DFT results

PdZn₅ in Amm2, #38, (110) face, thickness t = 7.0 Å | r2SCAN | density of states within about 0.2 eV of the Fermi energy: 0.337 states/eV per atom
MgAg₃ in P6₃/mmc, #194 | AM05 | density of states within about 0.2 eV of the Fermi energy: 0.264 states/eV per atom
LaScIn in P4/nmm, #129 | r2SCAN+SOC | density of states within about 0.2 eV of the Fermi energy: 1.517 states/eV per atom
TaNbWSi₆ in Fmm2, #42, (110) face, thickness t = 8.0 Å | r2SCAN | density of states within about 0.2 eV of the Fermi energy: 0.393 states/eV per atom
FeRhPdZn in F4̄3m, #216, (110) face, thickness t = 6.3 Å | r2SCAN | density of states within about 0.2 eV of the Fermi energy: 0.512 states/eV per atom | spin polarization around the Fermi energy: -47.36 % | maximum spin magnetic moment on a single atom: 3.502 μ_B
MgZrZn₂ in Fm3̄m, #225 | HSEsol | density of states within about 0.2 eV of the Fermi energy: 0.281 states/eV per atom | Fermi velocity averaged over the Fermi surface: 6.274 10⁵ m/s
LaAgGa₂Al in I4̄m2, #119 | r2SCAN | density of states within about 0.2 eV of the Fermi energy: 0.245 states/eV per atom
Te in Pm3̄m, #221, (001) face, thickness t = 9.7 Å | HSE06 (remark: doubtful) | density of states within about 0.2 eV of the Fermi energy: 0.542 states/eV per atom
HfZr₂Ag in P4/mmm, #123, (110) face, thickness t = 11.1 Å | SCAN+rVV10 (remark: doubtful) | density of states within about 0.2 eV of the Fermi energy: 1.167 states/eV per atom
Ru₂Co₂CuAl₅ in P4/mmm, #123, (110) face, thickness t = 8.4 Å | r2SCAN+rVV10 | density of states within about 0.2 eV of the Fermi energy: 0.579 states/eV per atom
Sc₃NiGa₃Ge₂ in P6̄2m, #189, (101̄0) face, thickness t = 22.9 Å | PBEsol | density of states within about 0.2 eV of the Fermi energy: 0.448 states/eV per atom
CaIr₂GaSi, film, in (100) orientation,, ~8 Å thick, indexed on the ordered crystal's axes, outermost Ca replaced by Eu | r2SCAN | density of states within about 0.2 eV of the Fermi energy: 0.624 states/eV per atom | spin polarization around the Fermi energy: 35.18 % | maximum spin magnetic moment on a single atom: 6.859 μ_B